monoclinic HfO2 (space group P21/c), Ag on Hf's site, net spin 1 μB at charge -2 and 0 μB at charge -3 / HSE06 (remark: such values missed their lab check) / emission width at 0 K (electron capture at charge -2): 0.48 eV
β-Si3N4 (space group P63/m), Cr on Si's site, net spin 1 μB at charge +1 and 2 μB at charge 0 / HSE06 (remark: such values missed their lab check) / emission width at 0 K (electron capture at charge +1): 0.61 eV
alpha-quartz SiO2, arsenic on the silicon site, total magnetic moment 1 μB for q = 0 and 0 μB for q = -1 / HISS (remark: one charge is never the lowest (negative U); such values missed their lab check) / emission width at 0 K (electron capture at charge 0): 0.76 eV / emission width at 0 K (hole capture at charge -1): 0.67 eV
wurtzite GaN, rhenium on the gallium site, total magnetic moment 0 μB for q = +4 and 1 μB for q = +3 / HSE06 (remark: an unsure charge correction; such values missed their lab check) / emission width at 0 K (electron capture at charge +4): 0.44 eV
InGaZnO4 (space group P2/m), selenium on the oxygen site, cation-ordered structure, O site coordinated by 2 Ga + 2 Zn, average distance 2.03 Å, total magnetic moment 1 μB for q = +1 and 0 μB for q = 0, metastable configuration for q = 0 / DD-r2SCAN (remark: one charge is never the lowest (negative U); such values missed their lab check) / emission width at 0 K (electron capture at charge +1): 0.44 eV / emission width at 0 K (hole capture at charge 0): 0.40 eV
zinc-blende GaP (space group F-43m), gold on the gallium site, total magnetic moment 1 μB for q = -1 and 0 μB for q = -2 / HISS (remark: such values missed their lab check) / emission width at 0 K (electron capture at charge -1): 0.14 eV / emission width at 0 K (hole capture at charge -2): 0.14 eV
diamond cubic Si (space group Fd-3m), single vacancy neighboring a substitutional tellurium atom, total magnetic moment 2 μB for q = 0 and 1 μB for q = -1 / HISS (remark: the spin is unsure; such values missed their lab check) / emission width at 0 K (hole capture at charge -1): 0.15 eV
beta-Ga2O3 (space group C2/m), As on O's site, on the O site with 3 Ga neighbours at a mean 1.87 Å, net spin 1 μB at charge +2 and 0 μB at charge +1, in a metastable form at charge +2 / DD-r2SCAN (remark: one charge is never the lowest (negative U); the host also self-traps holes; such values missed their lab check) / emission width at 0 K (hole capture at charge +1): 0.48 eV